Simulation summary

HgZn2S3 [#146], neutral zinc antisite on the mercury site (ZnHg) (site 1 of 2), 24 atoms per supercell / r2SCAN meta-GGA / mean radial shift ⟨Δr⟩ of the defect's first neighbours (negative if inward) -0.174 Å / maximum host-atom displacement Δr_max 0.238 Å
CaYAuSn [F-43m], (110) surface, 12.9 Å film / GGA-PBEsol / WF 3.46 eV